crystal  space group  measured  theory  result
ScZrIr6  P4/mmm  -  DFT (r2SCAN)  ε2^inter(3 eV) 20; ε2^inter(5 eV) 13
SrCaMnTe3  Cmcm  -  r2SCAN+rVV10  electron DOS mass mde 0.58 mₑ; Nc at room temperature 1.1e+19 cm^-3; separation between the lowest conduction band and the next one of the same spin 0.26 eV; hole effective mass 2.3 mₑ; mdh* 3.3 mₑ; NV (300 K) 1.5e+20 cm^-3
NaMn2CrF8  Cmmm  -  r2SCAN+U  μ_Mn 4.22 μ_B; μ_Cr 2.46 μ_B
SrTeSe2  Pmn21  -  r2SCAN+rVV10  EFG tensor eigenvalue Vzz for Sr 2.36 ×10²¹ V/m²; ηQ(Sr) 0.56; modulus of the strontium nuclear quadrupole coupling e²Qq/h 17.4 MHz; highest pure quadrupole resonance frequency of strontium 2.82 MHz; EFG tensor eigenvalue Vzz for Te -98.9 ×10²¹ V/m²; ηQ(Te) 0.15
CsCl-type LuMg  -  -  DFT (r2SCAN)  reflection dip wavelength λ_dip 480 nm; reflectance at the dip 52 %
Mg2PtCu  P4/mmm  -  DFT (r2SCAN)  ωp 7.05 eV; Fermi-surface rms average of vF 9.30 ×10⁵ m/s; product of electrical resistivity ρ and carrier mean free path λ 10.0 ×10⁻¹⁶ Ω m²; minimum unscreened plasma frequency 5.33 eV; largest principal plasma frequency 7.76 eV; product of bulk resistivity and mean free path (ρ0λ) along the optimal axis 8.82 ×10⁻¹⁶ Ω m²
CuCr(PO4)2  P2_1/m  -  r2SCAN+U  electron DOS mass mde 7.9 mₑ; Nc at room temperature 5.6e+20 cm^-3; separation between the lowest conduction band and the next one of the same spin 0.00 eV; hole effective mass 2.5 mₑ; mdh* 4.4 mₑ; NV (300 K) 2.3e+20 cm^-3
Ca3Pt4Al7  C2/m  -  DFT (r2SCAN)  maximum ρλ over the transport axes 36.3 ×10⁻¹⁶ Ω m²
Sr2Rh3PtSn4  P-4m2  -  DFT (r2SCAN)  maximum ρλ over the transport axes 37.7 ×10⁻¹⁶ Ω m²
Ba2EuO3Br  P4/nmm  -  DFT (r2SCAN)  mh (∥ ab) 2.3 mₑ
Ag5Bi2F12  C2/m  -  DFT (r2SCAN)  depth of the other spin channel's band edge below the valence band maximum 0.12 eV; E_CBM(opposite spin) − E_CBM 0.89 eV
Ni4InSb12  Im-3  -  DFT (r2SCAN)  stiffness coefficient c11 147 GPa; stiffness coefficient c12 45.5 GPa; stiffness coefficient c44 26.6 GPa
CdS  R3m  CdS (wurtzite, P63mc): band gap = 2.5 eV (bulk)  DFT (r2SCAN)  bandgap (r2SCAN, SOC not included) 1.60 eV
Cs2PtH6  Fm-3m  -  DFT (r2SCAN)  atomic volume 20.1 Å^3/atom
Y2MgZn6  P-3m1  -  DFT (r2SCAN)  400–700 nm absorption cross section per volume of a sphere in water in the small-particle limit 22 μm²/μm³; 700–1350 nm absorption cross section per volume of a sphere in water in the small-particle limit 3.4 μm²/μm³
RhCu5Al6  Cmmm  -  DFT (r2SCAN)  Cu–Al nearest-neighbor distance 2.53 Å; Rh–Al nearest-neighbor distance 2.56 Å
La2MgCu2  P4/mbm  -  DFT (r2SCAN)  stiffness coefficient c11 65.3 GPa; stiffness coefficient c12 45.8 GPa; stiffness coefficient c13 44.3 GPa; stiffness coefficient c33 66.9 GPa; stiffness coefficient c44 23.5 GPa; stiffness coefficient c66 17.5 GPa
LiC2HO4·H2O  P1  -  DFT (r2SCAN)  formation energy per atom -1.30 eV atom⁻¹
gaudefroyite (Ca4Mn3O3(BO3)3(CO3))  -  -  r2SCAN+U  depth of the other spin channel's band edge below the valence band maximum 1.77 eV; E_CBM(opposite spin) − E_CBM 1.19 eV
Ra6S5  C2/m  -  r2SCAN+rVV10  formation energy per atom -2.03 eV atom⁻¹
ZnRe2O8  P-3m1  -  r2SCAN+rVV10 shifted to the HSE06 gap  direct absorption onset at α = 1 μm⁻¹ 5.65 eV; calculated excess of the optical onset over the energy gap 0.07 eV; direct absorption onset at α = 10 μm⁻¹ 5.72 eV; direct absorption coefficient at 589 nm 0.00 per μm; ideal solar cell efficiency η (thickness L = 0.5 μm, direct absorption) 0.0 %
Sr3Mg7Ag2  R-3m  -  DFT (r2SCAN)  reflectivity (450 nm) 64 %; reflectivity (550 nm) 69 %; reflectivity (633 nm) 78 %; reflectivity (650 nm) 80 %
Hf2ZrNiPt2Al3  Amm2  -  DFT (r2SCAN)  ωp 3.28 eV; Fermi-surface rms average of vF 5.81 ×10⁵ m/s; product of electrical resistivity ρ and carrier mean free path λ 27.1 ×10⁻¹⁶ Ω m²; minimum unscreened plasma frequency 0.81 eV; largest principal plasma frequency 5.54 eV; product of bulk resistivity and mean free path (ρ0λ) along the optimal axis 9.49 ×10⁻¹⁶ Ω m²
Tl3SbCl6  P2_1/c  -  r2SCAN+rVV10  occupation n_6s per Tl atom 1.9; occupied Tl 6s band centre relative to the VBM -3.91 eV; occupation n_6p per Tl atom 0.8; occupation n_5s per Sb atom 2.0; occupied Sb 5s band centre relative to the VBM -7.57 eV; occupation n_5p per Sb atom 1.9
CsSrCuF6  Imma  -  hybrid DFT (HSE06)  calculated direct band gap 3.60 eV
CePN3  Cmcm  -  DFT (r2SCAN)  bandgap (r2SCAN, SOC not included) 1.32 eV
CsK2PuF6  R3  -  DFT (r2SCAN)  energy above the convex hull 47 meV atom⁻¹; atomization energy per atom 4.49 eV atom⁻¹; density ρ 4.25 g cm⁻³; formation energy with SOC -3.385 eV atom⁻¹
DyMoO4Br  P-1  -  DFT (r2SCAN)  B0 39 GPa
La7Ir4Pd  Cm  -  DFT (r2SCAN)  EFG tensor eigenvalue Vzz for Pd 2.63 ×10²¹ V/m²; ηQ(Pd) 0.49; modulus of the palladium nuclear quadrupole coupling e²Qq/h 42.0 MHz; highest pure quadrupole resonance frequency of palladium 12.1 MHz
SrNiRuP2  I-4m2  -  DFT (r2SCAN)  d(log moment)/d(log volume) 3.86; bulk modulus 86.7 GPa
IrAu3Zn4  P4/mmm  -  DFT (r2SCAN)  B0 153 GPa
Na3PuV2S6  C2/m  -  DFT (r2SCAN)  hole eff. mass (b direction) 2.1 mₑ; hole mass 9° off the bc-plane normal 2.7 mₑ; valence-band hole effective mass at an angle of 9° to c 7.5 mₑ